{"compound": "Ba2Al2O5 (barium aluminum oxide)", "space_group": "#71", "method": "PBEsol", "conduction-band effective mass [m0]": 0.50}
{"compound": "CrNbZn4", "space_group": "F-43m", "method": "PET-OMat-S (machine-learned potential)", "remark": "without LO-TO splitting", "ω_max(Γ) [cm^-1]": 341}
{"compound": "Sr3Hg2P4 (strontium mercury phosphide)", "space_group": "#12", "method": "PBEsol", "mean bond length between the Hg site and its 4 nearest neighbours [Å]": 2.672}
{"compound": "Mg3CdSn2S6 (magnesium cadmium tin sulfide)", "space_group": "#99", "method": "r2SCAN", "remark": "doubtful: the gap is so narrow that the bands may be crossed or inverted", "calculated band gap E_g [eV]": 0.06}
{"compound": "intermetallic TaNbW2", "space_group": "#225", "method": "PBEsol", "calculated band gap E_g [eV]": 0.00}
{"compound": "CsCoS2 (cesium cobalt sulfide)", "space_group": "#160", "method": "MACE-MPA-0 (machine-learned potential)", "bulk modulus B_0 [GPa]": 61}
{"compound": "LiZn2AlSe4", "space_group": "I-4", "method": "r2SCAN", "elastic constant C33 [GPa]": 76.12, "elastic constant C44 [GPa]": 33.35, "Poisson's ratio (Voigt–Reuss–Hill average)": 0.297, "v_L (polycrystal) [km s⁻¹]": 4.465, "polycrystalline shear wave velocity [km s⁻¹]": 2.401, "elastic Debye temperature θ_D [K]": 281.7}
{"compound": "intermetallic Pt5Ga3", "space_group": "#55", "system": "-3% strain along [001], no Poisson relaxation", "method": "HSE06", "calculated band gap E_g [eV]": 0.00}
{"compound": "ZrSn2S4Se2", "space_group": "#12", "system": "ε_biax = +3% in the (001) plane", "method": "LDA", "remark": "doubtful: the gap is so narrow that the bands may be crossed or inverted", "calculated band gap E_g [eV]": 0.09}
{"compound": "Ge2TeS3", "space_group": "#5", "system": "[010] axis strained uniaxially by +1%", "method": "HSE06", "longest Ge–neighbour distance in the first coordination sphere [Å]": 2.241}
{"compound": "K2CdZnF6 (potassium cadmium zinc fluoride)", "space_group": "#225", "method": "optB88-vdW", "ΔE_f [eV atom⁻¹]": -2.76}
{"compound": "Hf6TlGaN (hafnium thallium gallium nitride)", "space_group": "#216", "method": "PET-OMat-S (machine-learned potential)", "volume per atom [A^3/atom]": 19.1}